{"formula": "BaTe4Y2", "sg": "Pnma", "xc": "r2SCAN+rVV10", "shear modulus [GPa]": 23, "Young's modulus [GPa]": 58}
{"formula": "B2 TiCo", "sg": "Pm-3m", "case": "(221) surface", "xc": "r²SCAN", "surface energy [J/m2]": 2.63}